Simulation summary

| Formula | Case | Theory | Remark | ¹⁷O isotropic hfcc [MHz] | Principal ¹⁷O hyperfine coupling constant of smallest magnitude [MHz] | Principal value of A(¹⁷O) with the second-largest magnitude [MHz] | Largest-magnitude principal component of the oxygen-17 hyperfine interaction [MHz] |
|---|---|---|---|---|---|---|---|
| a-InGaZnO4 at a low density of 4.75 g/cm³ | O atom (neighbours Ga at 1.83 Å (which has 4 O), Zn at 1.96 Å (4 O), In at 2.18 Å (3 O); 3.1 Å from the defect) at an O vacancy holding one H (charge 0; as H on metal; the missing O was bonded to 2 In and 1 Zn; nearest metals In at 2.1 Å, Zn at 2.5 Å, In at 2.5 Å, Zn at 2.6 Å and Zn at 3.7 Å) | LAK on r²SCAN geometries | not checked against measurements; a learned potential made the glass; this form is never the stable one in HSE06 | -78.0 | -66.0 | -67.0 | -100 |